Simulation summary

## Ge2Si in Pmn21, no. 31, (1 0 0)-oriented surface, hydrogen-terminated film, 4.0 Å thick
PW91 results
VBM depth below vacuum: 5.05 eV

## Ge2Pt3 in Cmcm, no. 63, (1 0 0)-oriented surface, 3.5 Å thick
optB88-vdW results
VBM depth below vacuum: 5.24 eV